Computed values

- amorphous Si2N2O with 1.7 NH2, 3.4 OH and 3.4 NH per nm², recoil ejection of Si(NH2) from the surface, kick along the outward normal to the group Si(NH2) as a whole, which has 2 Si-O and 1 Si-N bonds to the surface and whose Si lies 2.33 Å below the highest atom, 1.18 nm² cell at 0 K, one trajectory after a recoil of 21.56 eV: r2SCAN molecular dynamics (remark: a learned potential made the glass) kinetic energy of the Si(NH2) along the normal (at 5.59 fs) 18.52 eV, kinetic energy of the Si(NH2) along the normal (at 11.47 fs) 12.84 eV, kinetic energy of the Si(NH2) along the normal (at 19.14 fs) 8.14 eV, kinetic energy of the Si(NH2) along the normal (at 29.23 fs) 5.40 eV, kinetic energy of the Si(NH2) along the normal (at 39.73 fs) 4.19 eV, kinetic energy of the Si(NH2) along the normal (at 51.73 fs) 3.28 eV